DFT results

[r2SCAN ΔSCF on r2SCAN+rVV10 geometries] clean α-Al₂O₃(0001), F atom (in C5HF6O2; bonded to C; one of 6 alike) of reacted hexafluoroacetylacetone (enol) (split into C5HF6O2 (on Al) and H (on O)), 0.73 nm⁻² coverage (remark: its lab check passed, but had no case like this; other products may be lower): core-level F 1s binding energy (from the vacuum level of the adsorbate-free surface, calibrated to one measured line) = 693.80 eV